DFT results

Q: What does r2SCAN+rVV10 give for W3KTe3(3-1-21) surface (R-3)?
A: The WF is 4.48 eV.

Task: estimate the r2SCAN+rVV10 result for ZnCd2(01-11) surface (P-3m1).
Answer: WF 4.09 eV

Q: What does r2SCAN give for Zr2TlLiS4(0001) surface (R-3m)?
A: The WF is 2.58 eV.

Task: estimate the r2SCAN result for RuNiMo2(010) surface (Pmmn) (spin polarization neglected).
Answer: WF 4.71 eV

Task: estimate the r2SCAN+D4 result for WTaSe4(001) surface (P2/m).
Answer: WF 4.85 eV

Task: estimate the r2SCAN result for Al2GaRh(11-20) surface (P6_3/mmc).
Answer: WF 4.62 eV

Task: estimate the r2SCAN result for TaSc4C4(131) surface (C2/m).
Answer: WF 3.08 eV

Task: estimate the r2SCAN result for Al3CuTi2(11-20) surface (R-3m).
Answer: WF 4.47 eV